DFT (r2SCAN) run on Rh2NbZr3 [P4/mmm, tetragonal] finished: shortest Zr–Rh bond length = 2.81 angstrom, shortest Zr–Nb bond length = 2.94 angstrom
DFT (r2SCAN) run on NaCuHfSeS2 [Cmcm] finished: shortest Cu–S bond length = 2.26 angstrom, shortest Cu–Se bond length = 2.42 angstrom, shortest Hf–S bond length = 2.56 angstrom, shortest Na–Se bond length = 3.00 angstrom
DFT (r2SCAN) run on RhInO3 [Pnma, orthorhombic] finished: shortest Rh–O bond length = 2.02 angstrom, shortest In–O bond length = 2.15 angstrom
r²SCAN+rVV10 run on RbMnAs [P4/nmm] finished: shortest Mn–As bond length = 2.60 angstrom, shortest Rb–As bond length = 3.44 angstrom
DFT (r2SCAN) run on Al3RhZr2 [P6_3/mmc, hexagonal] finished: shortest Rh–Al bond length = 2.60 angstrom, shortest Zr–Al bond length = 3.04 angstrom
DFT (r2SCAN) run on IrRuHfSc [F-43m, cubic] finished: shortest Hf–Ru bond length = 2.79 angstrom, shortest Sc–Ir bond length = 2.79 angstrom, shortest Sc–Ru bond length = 2.79 angstrom
DFT (r2SCAN) run on AlNi6Sb [P4/mmm, tetragonal] finished: shortest Ni–Al bond length = 2.49 angstrom, dNN(Ni–Ni) = 2.49 angstrom, shortest Ni–Sb bond length = 2.56 angstrom
DFT (r2SCAN) run on Zn5Au4Ti [P4/mmm, tetragonal] finished: shortest Au–Zn bond length = 2.71 angstrom, shortest Ti–Zn bond length = 2.78 angstrom
DFT (r2SCAN) run on Al6Ag5Ca3 [Pmmn, orthorhombic] finished: shortest Ag–Al bond length = 2.66 angstrom, shortest Ca–Ag bond length = 3.07 angstrom
DFT (r2SCAN) run on LaSe2O6 [P2_1/c, monoclinic] finished: shortest Se–O bond length = 1.67 angstrom, shortest La–O bond length = 2.44 angstrom
r²SCAN+U run on SnPtMnO6 [P4_2nm, tetragonal] finished: shortest Mn–O bond length = 1.90 angstrom, shortest Pt–O bond length = 1.99 angstrom, shortest Sn–O bond length = 2.03 angstrom
DFT (r2SCAN) run on SnPtZr6 [Pm-3, cubic] finished: dNN(Zr–Zr) = 2.67 angstrom, shortest Zr–Pt bond length = 3.07 angstrom, shortest Zr–Sn bond length = 3.11 angstrom
r²SCAN+rVV10 run on NpSrRbCl6 [P-31c, trigonal] finished: shortest Np–Cl bond length = 2.75 angstrom, shortest Sr–Cl bond length = 2.88 angstrom, shortest Rb–Cl bond length = 3.25 angstrom
DFT (r2SCAN) run on AlIr2B2 [I4/mmm, tetragonal] finished: dNN(B–B) = 2.16 angstrom, shortest Ir–B bond length = 2.17 angstrom, shortest Ir–Al bond length = 2.62 angstrom
r²SCAN+U run on Pu2Li6O7 [P-1, triclinic] finished: shortest Li–O bond length = 1.88 angstrom, shortest Pu–O bond length = 2.13 angstrom
DFT (r2SCAN) run on Ni4ZnGa [C2/m] finished: shortest Ni–Ga bond length = 2.47 angstrom, shortest Ni–Zn bond length = 2.49 angstrom